When cubic SrRuO3 (space group Pm-3m) is calculated with WC (remark: doubtful), the net magnetic moment μ is 0.3 μB per atom. Experimentally, SrRuO3 (Pnma) has a saturation moment per atom of 0.32 μB.
We ran PBE on a sheet of NiCl2 (-1.2% biaxial strain in its plane) and found that its net magnetic moment μ is 0.7 μB per atom.
When the scandium nickel oxide ScNiO₃ (space group R3, No. 146) is calculated with PBEsol (remark: doubtful: the cells may be in different spin or electronic states, so their differences needn't come from the stated change), the net magnetic moment μ is 0.1 μB per atom.
We ran LDA+U on the lanthanum iron gallium oxide La₂FeGaO₆ (space group R-3, No. 148) (remark: not the ground state) and found that its net magnetic moment μ is 0.5 μB per atom.